Q: What does PBEsol + Boltzmann transport with a constant relaxation time give for YAgSb₂ (P4/nmm) (structure optimized with r2SCAN) (remark: the same calculation in r2SCAN missed its lab check on Hall coefficients for a constant mean free path; a component's sign depends on the scattering that is assumed; may not be converged; so anisotropic that a polycrystal's value can lie far from the mean)?
A: The low-field Hall coefficient R_0 for H ∥ a at T = 295 K is -12.4 ×10⁻¹⁰ m³/C, the ordinary Hall coefficient R_0 in the low-field limit (T = 295 K, H ∥ c, negative for electrons) is -0.564 ×10⁻¹⁰ m³/C and the ordinary Hall coefficient R_0 in the weak-field limit at 295 K, averaged over directions (negative for electron-like carriers) is -8.45 ×10⁻¹⁰ m³/C.